Within r²SCAN, Sc₂Hf₂Zr₃ [No. 12] is found to have an electronic density of states N(EF) with SO coupling of 0.92 per eV per atom and a cohesive energy per atom with spin-orbit coupling (SOC) of 5.21 eV/atom.